Computed values

Ba2TiSnO6 [Fm-3m] | PBE | lattice constant a 8.219 Å | density 6.427 g/cm³ | mean distance to the nearest neighbour 2.193 Å